First-principles data

Ag$_{2}$Cs$_{3}$Cl$_{2}$Br$_{3}$ (I4/mmm)
functional: DFT-LDA
heat of formation: -1.45 eV/atom